Calculated properties

Pd-Pt-Ag compound PdPt$_5$Ag$_2$ (space group Immm); r²SCAN; average bond length from Pt to its 12 closest atoms 2.804 angstrom
Pd-Pt-Ag compound Pd$_3$Pt$_3$Ag$_2$ (space group P2/m); r²SCAN; average bond length from Pt to its 12 closest atoms 2.795 angstrom; average bond length from Pd to its 12 closest atoms 2.793 angstrom